DFT results

compound, system, method, remark, "net spin moment, q = +3 [Bohr magnetons]", smallest Ga-In spacing across the vacancy for defect charge +3 [Å]
"missing As atom near the Al2O3/In0.5Ga0.5As(001) interface, As-terminated on the In0.5Ga0.5As side", "1.1 Å into the In0.5Ga0.5As from interface 1, the upper As-terminated (001) face of In0.5Ga0.5As against Al2O3, at a site bonded to 1 Al + 1 Ga + 1 In", HSE, one site in one model, 0.00, 5.07